r2SCAN run on glassy InGaZnO₄, O atom (bonded to 2 In, 1 Ga and 1 Zn; 3.03 Å from the defect) at interstitial H (charge -1; as a hydroxyl; nearest metals Zn at 2.4 Å, Zn at 2.5 Å, Zn at 2.6 Å, In at 2.6 Å and Ga at 2.8 Å) (remark: not checked against measurements; a learned potential made the glass; it may ionize in a larger cell; metals trap two of the electrons, and in HSE06 such forms are almost never as stable as charge +1; without the cell's charged background, about 0.2 eV higher per unit of positive charge; with the core hole its sign may differ) finished: initial-state O 1s binding-energy shift (relative to its element's mean in the defect-free film) = -0.04 eV, initial-state O 1s binding-energy shift (relative to the same atom without the defect) = -0.06 eV